Sc4GaPS2 (P2/m) was studied in r²SCAN, where its density ρ equals 3.798 g/cm³, its nearest-neighbor distance averaged over all atoms equals 2.637 angstrom, its cell parameter a equals 6.534 angstrom, its cell parameter along the b axis equals 3.682 angstrom, its c lattice constant equals 6.610 angstrom and its conventional unit cell angle β equals 108.7 °.

Within r²SCAN, Mg3Sr3As4P2 (P-62m) is found to have a density ρ of 3.860 g/cm³, a nearest-neighbor distance averaged over all atoms of 2.681 angstrom, a cell parameter a of 7.576 angstrom, a c lattice constant of 6.037 angstrom and an average nearest-neighbor distance at the 6-coordinate Mg site of 2.807 angstrom.